Q: What does r²SCAN give for a-Si-Mg-O-N (cation ratio Si:Mg = 85:15, N/(N+O) = 0.19) (remark: a learned potential made the glass)?
A: The ΔE$_{f}$ is -2.472 eV atom⁻¹.

Q: What does r²SCAN give for a-SiAlTiO$_{x}$ (Si:Al:Ti = 74:17:9) (remark: a learned potential made the glass)?
A: The ΔE$_{f}$ is -2.953 eV atom⁻¹.

Task: estimate the r²SCAN result for a-SiAlO$_{x}$ (Si:Al = 73:27) (remark: a learned potential made the glass).
Answer: ΔE$_{f}$ -2.934 eV atom⁻¹

Task: estimate the r²SCAN result for a-Si-Y-O-N (cation ratio Si:Y = 90:10, N/(N+O) = 0.17) (remark: a learned potential made the glass).
Answer: ΔE$_{f}$ -2.606 eV atom⁻¹

Q: What does r2SCAN+D3 give for amorphous Si14Ga13Te73 (remark: a learned potential made the glass)?
A: The ΔE$_{f}$ is -0.055 eV atom⁻¹.

Q: What does r2SCAN+D3 give for a-Ge–Sb–Se (16 at.% Ge, 24 at.% Sb and 60 at.% Se) (remark: a learned potential made the glass)?
A: The ΔE$_{f}$ is -0.185 eV atom⁻¹.

Q: What does r²SCAN give for a-SiAlO$_{x}$ (Si:Al = 75:25) (remark: a learned potential made the glass)?
A: The ΔE$_{f}$ is -2.933 eV atom⁻¹.

Task: estimate the r²SCAN result for a-La-Si-Al-O-N (cation ratio La:Si:Al = 51:36:13, N/(N+O) = 0.2) (remark: a learned potential made the glass).
Answer: ΔE$_{f}$ -2.965 eV atom⁻¹